With HSE06, we obtain for cubic Mg2La [Fd-3m] (remark: doubtful) a density of states within about 0.2 eV of the Fermi level of 0.732 states/eV per atom. With HISS, we obtain for tetragonal CaMgAu2 [P4/mmm] a density of states within about 0.2 eV of the Fermi level of 0.335 states/eV per atom, a mean Fermi velocity of 9.285 10⁵ m/s, a shear modulus (Hill average) of 25.48 GPa, a Young's modulus (Hill average) of 67.30 GPa, an elastic constant C11 of 77.67 GPa and an elastic constant C12 of 55.14 GPa. With LDA, we obtain for tetragonal Hf2Co [I4/mcm] a density of states within about 0.2 eV of the Fermi level of 1.057 states/eV per atom. With r²SCAN, we obtain for orthorhombic Sb4O4TeS [Cmmm] a density of states within about 0.2 eV of the Fermi level of 0.060 states/eV per atom. Calculations on tetragonal RhPd2Sn [P4/mmm] (in the RhNi2Sn lattice) with WC yield a density of states within about 0.2 eV of the Fermi level of 0.814 states/eV per atom and a mean Fermi velocity of 3.256 10⁵ m/s. With r2SCAN+rVV10, we obtain for Si3CGe2 [I-4m2] (-3.6% uniaxial strain along [110], other dimensions held) a density of states within about 0.2 eV of the Fermi level of 0.057 states/eV per atom, an energy relative to the unstrained cell of 13.22 meV/atom and a uniaxial stress, positive in tension of -6.954 GPa. With r2SCAN-L, we obtain for orthorhombic ordered Ti1.5Hf0.5CN [Cmmm] a density of states within about 0.2 eV of the Fermi level of 0.334 states/eV per atom. With PBEsol, we obtain for AgHfPd2 [P4/mmm] a density of states within about 0.2 eV of the Fermi level of 0.314 states/eV per atom, a mean Fermi velocity of 6.601 10⁵ m/s, a shear modulus (Hill average) of 56.65 GPa, a Young's modulus (Hill average) of 152.7 GPa, an elastic constant C11 of 210.5 GPa and an elastic constant C12 of 178.1 GPa.